Simulation summary

When an O atom (neighbours Zn at 1.88 Å (which has 3 O), In at 2.04 Å (3 O), In at 2.15 Å (6 O); 2.84 Å from the defect) at an O vacancy holding one H (charge 0; as H on metal; the missing O was bonded to 1 In, 1 Ga and 1 Zn; nearest metals Ga at 2.0 Å, In at 2.1 Å, Zn at 2.5 Å, Zn at 3.3 Å and Zn at 3.7 Å) in a-InGaZnO (In:Ga:Zn = 5:1:6) is calculated with r2SCAN (remark: not checked against measurements; a learned potential made the glass; it may ionize in a larger cell; this form is never the stable one in HSE06), the contact hyperfine parameter for O-17 is -22.2 MHz, the oxygen-17 principal hyperfine parameter A of smallest magnitude is -11.1 MHz, the oxygen-17 principal hyperfine parameter A of intermediate magnitude is -11.6 MHz and the ¹⁷O hyperfine principal value (largest in magnitude) is -43.8 MHz. We ran r2SCAN on an O atom (neighbours Zn at 1.86 Å (which has 2 O), Zn at 1.92 Å (4 O), Zn at 1.92 Å (4 O); 3.04 Å from the defect) at an O vacancy holding one H (charge 0; as H on metal; the missing O was bonded to 1 Ga and 3 Zn; nearest metals Zn at 1.6 Å, Ga at 1.9 Å, Zn at 2.3 Å, Zn at 2.3 Å and Ga at 3.2 Å) in amorphous gallium-zinc oxide (1:5 Ga:Zn) (remark: not checked against measurements; a learned potential made the glass; it may ionize in a larger cell; this form is never the stable one in HSE06) and found that its contact hyperfine parameter for O-17 is -55.8 MHz, its oxygen-17 principal hyperfine parameter A of smallest magnitude is -48.3 MHz, its oxygen-17 principal hyperfine parameter A of intermediate magnitude is -48.4 MHz and its ¹⁷O hyperfine principal value (largest in magnitude) is -70.6 MHz. We ran HSE06 on r²SCAN geometries on an O atom (neighbours Zn at 1.85 Å (which has 4 O), Ga at 2.07 Å (4 O), In at 2.12 Å (5 O), In at 2.13 Å (6 O); 2.95 Å from the defect) at an O vacancy (charge +1; the missing O was bonded to 3 Ga; nearest metals Ga at 1.8 Å, Ga at 2.1 Å, Ga at 3.0 Å, Zn at 3.1 Å and Ga at 3.5 Å) in amorphous In-Ga-Zn oxide (In:Ga:Zn = 1:4:1) (remark: not checked against measurements; a learned potential made the glass; this form is never the stable one in HSE06) and found that its contact hyperfine parameter for O-17 is -70.6 MHz, its oxygen-17 principal hyperfine parameter A of smallest magnitude is -64.1 MHz, its oxygen-17 principal hyperfine parameter A of intermediate magnitude is -64.1 MHz and its ¹⁷O hyperfine principal value (largest in magnitude) is -83.5 MHz. When an O atom (neighbours Ga at 1.85 Å (which has 4 O), Ga at 1.98 Å (4 O), In at 2.13 Å (6 O); 3.9 Å from the defect) at an O vacancy holding one H (charge 0; as H on metal; the missing O was bonded to 4 Ga; nearest metals Ga at 1.7 Å, Ga at 2.0 Å, Ga at 2.1 Å, Ga at 2.1 Å and Ga at 3.3 Å) in amorphous indium-gallium oxide (1:2 In:Ga) is calculated with HSE06 on r²SCAN geometries (remark: not checked against measurements; a learned potential made the glass; this form is never the stable one in HSE06), the contact hyperfine parameter for O-17 is -67.7 MHz, the oxygen-17 principal hyperfine parameter A of smallest magnitude is -55.9 MHz, the oxygen-17 principal hyperfine parameter A of intermediate magnitude is -56.1 MHz and the ¹⁷O hyperfine principal value (largest in magnitude) is -91.1 MHz. When an O atom (neighbours Ga at 1.86 Å (which has 4 O), Ga at 1.89 Å (3 O), Zn at 1.91 Å (4 O); 3.02 Å from the defect) at an O vacancy holding one H (charge 0; as H on metal; the missing O was bonded to 1 In, 1 Ga and 1 Zn; nearest metals In at 2.0 Å, Zn at 2.2 Å, Ga at 2.4 Å, Zn at 3.1 Å and Zn at 3.2 Å) in a-InGaZnO (In:Ga:Zn = 1:1:2) is calculated with HSE06 on r²SCAN geometries (remark: not checked against measurements; a learned potential made the glass; it may ionize in a larger cell; this form is never the stable one in HSE06), the contact hyperfine parameter for O-17 is -56.8 MHz, the oxygen-17 principal hyperfine parameter A of smallest magnitude is -49.2 MHz, the oxygen-17 principal hyperfine parameter A of intermediate magnitude is -49.6 MHz and the ¹⁷O hyperfine principal value (largest in magnitude) is -71.7 MHz. When an O atom (neighbours Ga at 1.84 Å (which has 3 O), Ga at 1.88 Å (4 O), Zn at 2.02 Å (4 O); 3.26 Å from the defect) at an O vacancy with one H 3.9 Å away (charge 0; as H on metal; the missing O was bonded to 2 Ga and 1 Zn; the metals nearest to the vacant site are Zn at 1.4 Å, Ga at 1.9 Å, Ga at 2.3 Å, Zn at 3.1 Å and Zn at 3.7 Å) in a-InGaZnO (In:Ga:Zn = 1:3:2) is calculated with r2SCAN (remark: not checked against measurements; a learned potential made the glass; this form is never the stable one in HSE06), the contact hyperfine parameter for O-17 is -33.0 MHz, the oxygen-17 principal hyperfine parameter A of smallest magnitude is -22.1 MHz, the oxygen-17 principal hyperfine parameter A of intermediate magnitude is -22.5 MHz and the ¹⁷O hyperfine principal value (largest in magnitude) is -54.3 MHz.